Computed values

When an In atom (bonded to 5 O; to 6 O without the defect; 2.39 Å from the defect) at an O vacancy (charge 0; the missing O was bonded to 3 In and 2 Zn; nearest metals In at 1.5 Å, In at 2.3 Å, In at 2.4 Å, Zn at 2.4 Å and Zn at 2.5 Å) in amorphous In-Ga-Zn oxide (In:Ga:Zn = 4:1:1) is calculated with r2SCAN (remark: such values missed their lab check, which had only other elements; a learned potential made the glass), the quadrupole coupling C_Q of ¹¹⁵In is -108 MHz and the field-gradient asymmetry η is 0.78.
We ran r2SCAN on an In atom (bonded to 6 O; 3.82 Å from the defect) at an O vacancy holding one H (charge +1; as H on metal; the missing O was bonded to 3 In and 1 Ga; nearest metals In at 2.2 Å, In at 2.2 Å, In at 2.2 Å, Ga at 2.3 Å and Ga at 4.0 Å) in amorphous In-Ga-O with In:Ga = 2:1 (remark: such values missed their lab check, which had only other elements; a learned potential made the glass) and found that its quadrupole coupling C_Q of ¹¹⁵In is 172 MHz and its field-gradient asymmetry η is 0.89.
We ran LAK on r2SCAN geometries on an In atom (bonded to 5 O at 2.08 to 2.28 Å) in amorphous indium gallium zinc oxide with an atomic ratio of In:Ga:Zn = 3:2:1 (sample 3, generated by quenching, no defect introduced) (remark: such values missed their lab check, which had only other elements; a learned potential made the glass; the sign means little, as η is near 1) and found that its quadrupole coupling C_Q of ¹¹⁵In is 98 MHz.
We ran r2SCAN on an In atom (bonded to 5 O; to 6 O without the defect; 2.66 Å from the defect) at an O vacancy (charge +2; the missing O was bonded to 4 In; nearest metals In at 2.1 Å, In at 2.4 Å, In at 2.4 Å, In at 2.7 Å and In at 3.6 Å) in amorphous indium gallium zinc oxide with an atomic ratio of In:Ga:Zn = 10:1:1 (remark: such values missed their lab check, which had only other elements; a learned potential made the glass) and found that its quadrupole coupling C_Q of ¹¹⁵In is -307 MHz and its field-gradient asymmetry η is 0.63.
When an In atom (bonded to 6 O; 3.73 Å from the defect) at an O vacancy holding one H (charge -1; as H on metal; the missing O was bonded to 1 In, 1 Ga and 2 Zn; nearest metals Ga at 1.7 Å, Zn at 1.9 Å, In at 2.1 Å, Zn at 2.2 Å and Zn at 3.4 Å) in amorphous InGaZnO4 (cooled at 270 K/ps) is calculated with r2SCAN (remark: such values missed their lab check, which had only other elements; a learned potential made the glass; metals trap two of the electrons, and in HSE06 such forms are almost never as stable as charge +1), the quadrupole coupling C_Q of ¹¹⁵In is -121 MHz and the field-gradient asymmetry η is 0.86.
When an In atom (bonded to 6 O at 2.06 to 2.31 Å) in amorphous In2O3 (defect-free, quenched sample 5) is calculated with LAK on r2SCAN geometries (remark: such values missed their lab check, which had only other elements; a learned potential made the glass), the quadrupole coupling C_Q of ¹¹⁵In is 139 MHz.
When an In atom (bonded to 5 O at 2.04 to 2.34 Å) in amorphous In-Ga-O with In:Ga = 1:2 (sample 7, generated by quenching, no defect introduced) is calculated with r2SCAN with semicore states (remark: such values missed their lab check, which had only other elements; a learned potential made the glass), the quadrupole coupling C_Q of ¹¹⁵In is -316 MHz.
We ran LAK on r2SCAN geometries on an In atom (neighbours O at 2.02, 2.12, 2.15, 2.17 and 2.20 Å; nearest metal In at 3.17 Å; 2.36 Å from the defect) at an O vacancy (charge +2; the missing O was bonded to 4 In; nearest metals In at 2.2 Å, In at 2.2 Å, In at 2.4 Å, In at 2.4 Å and In at 3.0 Å) in amorphous In-Zn-O with In:Zn = 5:1 (remark: such values missed their lab check, which had only other elements; a learned potential made the glass; the sign means little, as η is near 1) and found that its quadrupole coupling C_Q of ¹¹⁵In is 207 MHz and its field-gradient asymmetry η is 0.92.
When an In atom (bonded to 6 O; 2.59 Å from the defect) at interstitial H (charge +1; as a hydroxyl; nearest metals Ga at 2.5 Å, In at 2.6 Å, Ga at 2.6 Å, Ga at 2.7 Å and In at 2.8 Å) in amorphous In-Ga-O with In:Ga = 1:5 is calculated with r2SCAN (remark: such values missed their lab check, which had only other elements; a learned potential made the glass), the quadrupole coupling C_Q of ¹¹⁵In is -277 MHz and the field-gradient asymmetry η is 0.87.
We ran LAK on r2SCAN geometries on an In atom (bonded to 5 O; to 6 O without the defect; 2.40 Å from the defect) at an O vacancy (charge +2; the missing O was bonded to 3 In; nearest metals In at 2.1 Å, In at 2.3 Å, In at 2.4 Å, In at 3.0 Å and In at 3.2 Å) in amorphous In-Ga-Zn oxide (In:Ga:Zn = 5:1:6) (remark: such values missed their lab check, which had only other elements; a learned potential made the glass) and found that its quadrupole coupling C_Q of ¹¹⁵In is 197 MHz.
We ran r2SCAN on an In atom (bonded to 6 O; 3.56 Å from the defect) at interstitial H (charge -1; as H on metal; nearest metals In at 1.8 Å, In at 2.3 Å, Ga at 2.4 Å, Ga at 2.6 Å and Ga at 2.9 Å) in amorphous In-Ga oxide (In:Ga = 3:1) (remark: such values missed their lab check, which had only other elements; a learned potential made the glass; it may ionize in a larger cell; usually not the lowest form at this charge) and found that its quadrupole coupling C_Q of ¹¹⁵In is 157 MHz and its field-gradient asymmetry η is 0.66.
When an In atom (bonded to 5 O; 3.94 Å from the defect) at an O vacancy holding one H (charge -1; as H on metal; the missing O was bonded to 3 Zn; nearest metals Zn at 1.7 Å, Zn at 1.7 Å, Zn at 2.8 Å, Zn at 3.1 Å and In at 3.1 Å) in amorphous In-Zn-O with In:Zn = 1:2 is calculated with r2SCAN (remark: such values missed their lab check, which had only other elements; a learned potential made the glass; it may ionize in a larger cell; metals trap two of the electrons, and in HSE06 such forms are almost never as stable as charge +1; includes a lasting rearrangement of the glass), the quadrupole coupling C_Q of ¹¹⁵In is 322 MHz and the field-gradient asymmetry η is 0.74.
We ran HSE06 on r2SCAN geometries on an In atom (bonded to 6 O; 2.23 Å from the defect) at an O vacancy (charge +2; the missing O was bonded to 4 In; nearest metals In at 2.2 Å, In at 2.6 Å, In at 2.7 Å, In at 3.1 Å and In at 3.6 Å) in amorphous indium gallium zinc oxide with an atomic ratio of In:Ga:Zn = 3:1:1 (remark: such values missed their lab check, which had only other elements; a learned potential made the glass) and found that its quadrupole coupling C_Q of ¹¹⁵In is 192 MHz.
We ran HSE06 on r2SCAN geometries on an In atom (bonded to 6 O; 3.92 Å from the defect) at an O vacancy (charge +2; the missing O was bonded to 2 In and 2 Zn; nearest metals In at 2.3 Å, In at 2.5 Å, Zn at 2.5 Å, Zn at 2.7 Å and Zn at 2.8 Å) in amorphous indium gallium zinc oxide with an atomic ratio of In:Ga:Zn = 5:1:3 (remark: such values missed their lab check, which had only other elements; a learned potential made the glass; includes a lasting rearrangement of the glass) and found that its quadrupole coupling C_Q of ¹¹⁵In is -268 MHz.
We ran r2SCAN with semicore states on an In atom (bonded to 5 O at 2.07 to 2.20 Å) in amorphous indium gallium zinc oxide with an atomic ratio of In:Ga:Zn = 1:1:2 (sample 7, generated by quenching, no defect introduced) (remark: such values missed their lab check, which had only other elements; a learned potential made the glass) and found that its quadrupole coupling C_Q of ¹¹⁵In is 152 MHz.
We ran r2SCAN on an In atom (bonded to 6 O; 3.89 Å from the defect) at an O vacancy holding two H (charge 0; as two H on metals; the missing O was bonded to 2 Ga and 1 Zn; nearest metals Zn at 1.7 Å, Ga at 1.9 Å, Ga at 2.1 Å, Ga at 3.1 Å and Zn at 3.3 Å) in amorphous In-Ga-Zn oxide (In:Ga:Zn = 1:2:1) (remark: such values missed their lab check, which had only other elements; a learned potential made the glass; the sign means little, as η is near 1) and found that its quadrupole coupling C_Q of ¹¹⁵In is 199 MHz and its field-gradient asymmetry η is 0.98.
When an In atom (bonded to 6 O; 2.90 Å from the defect) at an O vacancy with one H 2.4 Å away (charge -1; as H on metal; the missing O was bonded to 1 In and 2 Ga; the metals nearest to the vacant site are Ga at 1.3 Å, In at 1.9 Å, Ga at 2.2 Å, Ga at 3.6 Å and In at 3.6 Å) in amorphous In-Ga-O with In:Ga = 1:1 is calculated with r2SCAN (remark: such values missed their lab check, which had only other elements; a learned potential made the glass; metals trap two of the electrons, and in HSE06 such forms are almost never as stable as charge +1), the quadrupole coupling C_Q of ¹¹⁵In is 192 MHz and the field-gradient asymmetry η is 0.69.
We ran LAK on r2SCAN geometries on an In atom (bonded to 6 O at 2.09 to 2.55 Å) in amorphous In-Zn-O with In:Zn = 2:1 (sample 6, generated by quenching, no defect introduced) (remark: such values missed their lab check, which had only other elements; a learned potential made the glass; the sign means little, as η is near 1) and found that its quadrupole coupling C_Q of ¹¹⁵In is -243 MHz.
When an In atom (bonded to 5 O at 2.09 to 2.24 Å) in amorphous indium gallium zinc oxide with an atomic ratio of In:Ga:Zn = 2:3:1 (sample 8, generated by quenching, no defect introduced) is calculated with r2SCAN with semicore states (remark: such values missed their lab check, which had only other elements; a learned potential made the glass), the quadrupole coupling C_Q of ¹¹⁵In is 196 MHz.
When an In atom (bonded to 5 O at 2.06 to 2.24 Å) in amorphous In-Zn-O with In:Zn = 1:1 (sample 5, generated by quenching, no defect introduced) is calculated with r2SCAN with semicore states (remark: such values missed their lab check, which had only other elements; a learned potential made the glass), the quadrupole coupling C_Q of ¹¹⁵In is -151 MHz.
When an In atom (bonded to 5 O at 2.02 to 2.20 Å) in amorphous In-Ga-Zn oxide (In:Ga:Zn = 2:1:3) (defect-free, quenched sample 5) is calculated with r2SCAN with semicore states (remark: such values missed their lab check, which had only other elements; a learned potential made the glass), the quadrupole coupling C_Q of ¹¹⁵In is -139 MHz.
We ran LAK on r2SCAN geometries on an In atom (neighbours O at 2.01, 2.05, 2.09, 2.18 and 2.37 Å; nearest metal Ga at 3.20 Å; 2.63 Å from the defect) at interstitial H (charge +1; as a hydroxyl; nearest metals Ga at 2.4 Å, Zn at 2.5 Å, In at 2.6 Å, In at 2.8 Å and Zn at 3.4 Å) in amorphous indium gallium zinc oxide with an atomic ratio of In:Ga:Zn = 1:4:1 (remark: such values missed their lab check, which had only other elements; a learned potential made the glass; the sign means little, as η is near 1) and found that its quadrupole coupling C_Q of ¹¹⁵In is -199 MHz and its field-gradient asymmetry η is 0.96.